{"formula": "TiSe2–ML α-In2Se3 (tetrahedral In down) interface", "xc": "r2SCAN+rVV10", "unrelaxed work of separation [J/m²]": 0.234, "spacing [Å]": 3.41, "work function of the contact [eV]": 5.53, "change of vacuum level on adding the sheet [eV]": 1.08}
{"formula": "GaP(100) (F-43m) grown on BiOCl(001) (P4/nmm)", "xc": "r2SCAN+rVV10", "work of separation [J/m²]": 0.474, "shortest distance across [Å]": 2.82, "interface dipole [eV]": 0.205}
{"formula": "Zr3P", "sg": "Cmcm", "xc": "r²SCAN", "net moment [μB per atom]": 0.0}
{"formula": "Mo2C(010) (Pbcn) grown on BeSe(110) (F-43m)", "xc": "r2SCAN+rVV10", "remark": "this method failed a lab check: work of separation", "work of separation [J/m²]": 1.94}